{"compound": "SnGeBi4Te8", "system": "sheet, +3% uniaxial strain in its plane, at right angles to a shortest lattice vector", "method": "PET-MAD-S 1.6 (machine-learned potential)", "energy relative to the unstrained cell [meV/atom]": 4.093, "uniaxial stress, positive in tension [N/m]": 1.764}